Simulation summary

LiO3 in Imm2, (010) surface plane, thickness t = 5.0 Å | TASK | near-Fermi-level density of states (DOS, window half-width ≈ 0.2 eV) 0.195 states/eV per atom
CoPt2Ni3 in P-3m1, (10-10) surface plane, thickness t = 4.6 Å | HSE12s | calculated Eg 0.00 eV